First-principles data

1. Mg at the (21-31) twin boundary in hcp Ru, substituting for Ru 0.2 Å from the boundary plane, one solute atom per 0.93 nm²: r²SCAN (remark: this method missed its lab check) segregation energy from a substitutional site in bulk Ru (negative if bound) -0.85 eV
2. GeO2/Ge(001) stack, Ge atom (bonded to 4 Ge at 2.43 to 2.46 Å; 2.8 Å from the defect's centre; 8.0 Å into the Ge from the interface) at interstitial H (charge -1; 7.8 Å into the Ge from the interface) in a stack: r2SCAN ΔSCF on HSE06 geometries (remark: atoms' shifts narrowly missed their lab check; one small model of the interface) core-level Ge 2p binding-energy shift (relative to the same atom without the defect) -0.38 eV
3. α-Ga2O3:Sn (R-3c) with 1.56% of Ga replaced by Sn (6.5 × 10^20 cm^-3), regularly spaced neutral dopants, constrained to the pristine r2SCAN cell, no SO coupling: r²SCAN (remark: not checked against measurements) Fermi level above the conduction band edge (undoped host with as many electrons in rigid bands) 0.883 eV, density of states at the Fermi level (undoped host with as many electrons in rigid bands) 1.3e+21 per eV per cm³
4. InGaZnO4 [P2/m], Sn-on-Ga substitution neighboring F in an interstitial position (Sn_Ga–F_i), cation-ordered cell, M = 1 μB at charge +1, M = 0 μB at charge 0: DD-r2SCAN (remark: such values missed their lab check) vertical emission energy if radiative (electron capture at charge +1) 0.90 eV, vertical photoionization energy (hole release from charge +1) 3.18 eV
5. wurtzite-structure AlN containing 16.7 at.% zinc and 16.7 at.% silicon relative to total cations, (0001) epitaxial film, biaxial strain of -1%, alloy modelled by one Al32Zn8Si8N48 SQS, spatially uniform P reversal passing through hexagonal BN-like layers: r2SCAN+rVV10 volume per cation site (at the transition state) 19.34 Å³, c/a ratio (at the transition state) 1.548, theoretical band gap (at the transition state) 3.13 eV
6. clean Rh(111) surface after uptake of 12.1 S atoms/nm², removal of one surface atom as Rh(g), in-plane supercell area: 0.75 nm2: r2SCAN+rVV10 (remark: not checked against measurements; a rebuilt layer, which a real surface needn't reach; an upper bound; r2SCAN+rVV10's magnetism here may be an artefact) removal energy (at the easiest site found, with any ligands taken from the surface) 6.34 eV
7. MoCl5 adsorbed at the bare (10-10) facet of GaN, coverage 1.01 per nm², reacted: split into MoCl3 (on Ga and N) and 2 × Cl (on Ga), 2 Mo-Cl bonds opened: ωB97M-V//r2SCAN+rVV10 (remark: not checked against measurements; other products may be lower) reactive adsorption energy from the gas (negative if exothermic) -5.55 eV
8. third transition state in the aqueous cleavage of the Si-O bond of Si(CF3)(OH)2-OSiH3 (a cluster model of a low-k film or a silane's monolayer) by HF, 3 further explicit waters, etchant at 1 mol/L, associative path; at this point: Si-O breaks: B3LYP-D4/C-PCM Si-O distance (bond to the leaving group) 2.251 Å, magnitude of the imaginary frequency 116 cm-1
9. Al7BN8 [Cm], Mo in an interstitial position (Mo_i), chemically ordered alloy: r2SCAN with HSE06 band edges (remark: a lower state may be missing; a further charge may be stable) highest stable charge 5 e
10. HfO2 (amorphous, surface OH: 6.7 nm⁻²), band of the umbrella of CH3 bonded to Si (3 modes per cell) at the reacting site after the step O-H* + SiMe3(NMe2) → O-SiMe3* + HNMe2, slab model with a cell area of 1.2 nm²: PBEsol (remark: not checked against measurements; one small patch, and a learned potential made the glass; the product may have lower forms) infrared intensity (per cell, field normal to the surface) 34 km/mol
11. amorphous ternary oxide containing indium and gallium in a mole ratio of 3 to 1, O atom (bonded to 2 In and 1 Ga; 3.52 Å from the defect) at interstitial H (charge -1; as H on metal; nearest metals Ga at 1.6 Å, In at 2.4 Å, In at 3.1 Å, In at 3.3 Å and Ga at 3.6 Å): r²SCAN (remark: not checked against measurements; a learned potential made the glass; usually not the lowest form at this charge; includes a lasting rearrangement of the glass; without the cell's charged background, about 0.2 eV higher per unit of positive charge; with the core hole its sign may differ) initial-state O 1s binding-energy shift (relative to its element's mean in the defect-free film) -0.09 eV, initial-state O 1s binding-energy shift (relative to the same atom without the defect) -0.04 eV
12. a-In–Ga–Zn–O with cation ratio In:Ga:Zn = 3:1:1, mean spectrum of 8 random O atoms, defect-free, melt-quenched sample 8, broadened by 1 eV, energy scale aligned to the experimental peak of ZnO: r2SCAN with a full core hole (remark: not checked against measurements; a learned potential made the glass) peak cross-section of the O K-edge absorption (1st of 2 peaks) 0.91 Mb, peak cross-section of the O K-edge absorption (2nd of 2 peaks) 0.74 Mb
13. elementary step cyclo[CH(SiI3)CHCHCHCH]* → (Cp)* + SiI3* on Mo/Si-terminated (110) tetragonal MoSi2: RPBE//rev-vdW-DF2 (remark: the path may rise further; only an estimate, as no saddle converged) activation barrier from the adsorbed reactant 0.71 eV, energy of the transition state relative to the gas-phase reactant -0.47 eV
14. V_O–N complex near the Al2O3/Al0.25Ga0.75N(0001) interface, Al0.25Ga0.75N(0001)/a-Al2O3, Ga face, interface 1, distance 0.8 Å into a-Al2O3: HSE06 (remark: one site in one model; shallow levels aren't counted) stable charge with the Fermi level at the VBM of Al0.25Ga0.75N 3 e, stable charge with the Fermi level at the CBM of Al0.25Ga0.75N -1 e
15. aqueous [WO2F2(OH)2]²⁻/³⁻ couple: ωB97M-V/C-PCM//B3LYP-D4 with no outer waters and a literature proton hydration energy (remark: the same calculation in ωB97M-V/SMD missed its lab check) standard reduction potential vs SHE -2.54 V
16. a-In–Ga–Zn–O with cation ratio In:Ga:Zn = 1:2:1, Ga atom (bonded to 5 O; 2.51 Å from the defect) at interstitial H (charge +1; as a hydroxyl; nearest metals Zn at 2.4 Å, Ga at 2.5 Å, In at 2.7 Å, Zn at 2.8 Å and Zn at 2.9 Å): r²SCAN (remark: not checked against measurements; a learned potential made the glass; without the cell's charged background, about 0.2 eV higher per unit of positive charge; with the core hole its sign may differ) initial-state Ga 1s binding-energy shift (relative to its element's mean in the defect-free film) 0.52 eV, initial-state Ga 1s binding-energy shift (relative to the same atom without the defect) 0.30 eV
17. substitutional Si on the Ru site in amorphous Ru50Ti50, avg. over sites: RPBE on r2SCAN geometries (remark: not checked against measurements; a learned potential made the glass; sites were chosen for an easy hop of the host's atom) binding energy to a neighbouring Ru vacancy (positive if they attract) -0.12 eV, barrier to hop into a neighbouring Ru vacancy 0.51 eV
18. WSi2 [I4/mmm], W_Si antisite paired with an Si interstitial, most stable of the geometries considered: r2SCAN + dilute-defect thermodynamics (remark: not checked against measurements; may not be converged with the cell's size) effective (Arrhenius) formation energy at 300 °C (stoichiometric crystal) 9.80 eV, effective (Arrhenius) formation energy at 300 °C (0.2 at.% excess Si) 11.81 eV, effective (Arrhenius) formation energy at 300 °C (0.2 at.% excess W) 6.31 eV
19. ZnO (P63mc) with V on 2.78% of the Zn sites (1.2×10²¹ cm⁻³), periodic array of neutral dopants, at the undoped r2SCAN lattice, no spin-orbit coupling: TASK on r2SCAN geometries (remark: not checked against measurements) band velocity relative to the undoped band's (corrected for the array's band folding, at the Fermi surface) 0.93, spectral weight kept by the unfolded band (at the Fermi surface) 89 %, share of the band on V (at the Fermi surface) 7.8 %, share of the band on the replaced atom before doping (at the Fermi surface) 1.2 %
20. free sheet of graphene, one impact of a neutral 25 eV F atom, incident along the normal, aimed at a point 0.1 Å from the highest C atom, on a line that passes 0.10 Å from C at the top and 1.36 Å from C at the top, slab at 0 K, depths below the host's highest atom, negative above it: r2SCAN molecular dynamics (remark: one trajectory, not a mean) gain in potential energy (at 0.6 fs) -1.30 eV, gain in potential energy (at 4.4 fs) -1.57 eV, gain in potential energy (at 8.2 fs) -1.25 eV, gain in potential energy (at 12.7 fs) 9.37 eV, gain in potential energy (at 13.9 fs) 14.19 eV, gain in potential energy (at 34.8 fs) 15.52 eV
21. HfO2/SiO2/Si(001), interstitial H (charge 0; spin moment 1 μB; 1.4 Å into the amorphous SiO2 from the Si/SiO2 interface at the channel's upper face; nearest its centre are H at 0.0 Å, Si at 1.5 Å and O at 2.5 Å) in a stack: PBEsol on HSE06 geometries (remark: atoms' shifts narrowly missed their lab check; one small model of the interface) initial-state Si 2p binding-energy shift caused by the defect (one atom 1.5 Å from the defect's centre) -0.16 eV, initial-state O 1s binding-energy shift caused by the defect (mean over 2 atoms 2.5 Å from the defect's centre) -0.01 eV, initial-state Si 2p binding-energy shift caused by the defect (one atom 3.0 Å from the defect's centre) -0.05 eV, initial-state Si 2p binding-energy shift caused by the defect (one atom 3.1 Å from the defect's centre) 0.06 eV, initial-state O 1s binding-energy shift caused by the defect (one atom 3.2 Å from the defect's centre) 0.01 eV, initial-state Si 2p binding-energy shift caused by the defect (one atom 3.5 Å from the defect's centre) 0.01 eV
22. C6H6-precovered Mo(321) (1.2 C6H6 per nm²) with adsorbed NH2NH, periodic surface cell of 1.67 square nanometres: rev-vdW-DF2 (remark: this method missed its lab check on clean surfaces) formation energy (against NH3(g) and H2(g)) -0.22 eV
23. amorphous ternary oxide containing gallium and zinc in a mole ratio of 5 to 1, Zn atom (bonded to 4 O; 3.64 Å from the defect) at interstitial H (charge -1; as a hydroxyl; nearest metals Ga at 2.3 Å, Ga at 2.3 Å, Zn at 3.0 Å, Ga at 3.0 Å and Ga at 3.1 Å): HSE06 on r2SCAN geometries (remark: such values missed their lab check; a learned potential made the glass; the structure isn't a minimum in HSE06; metals trap two of the electrons) quadrupole coupling C_Q of ⁶⁷Zn 23.3 MHz
24. diffusion of the pair of substitutional Al and a vacancy on Ti sites along the (011) twin boundary in C54 TiSi2, with a the shortest axis and c the longest: PBEsol (remark: not checked against measurements; a path might leave an antisite behind) migration barrier (along [100]) 4.01 eV, migration barrier in the easiest direction minus the bulk's -1.27 eV, migration barrier in the easiest direction minus the bulk's, plus the segregation energy -2.19 eV